Task: estimate the r²SCAN result for MoBiLaO₆ (space group Pcca).
Answer: volume 14.6 Å³ per atom

Task: estimate the r2SCAN+rVV10 result for cubic Na3SbSe4 (space group I-43m) (remark: without LO-TO splitting).
Answer: maximum zone-center phonon frequency (no LO-TO splitting) 255 cm^-1

Task: estimate the r²SCAN result for Fe₂CaAs₂ (space group I4/mmm).
Answer: ΔE_f -0.58 eV per atom

Task: estimate the anisotropic Eliashberg theory in r2SCAN result for MgLi₃B₄ (space group P6̄m2).
Answer: T_c (anisotropic Eliashberg, r2SCAN) 41.2 K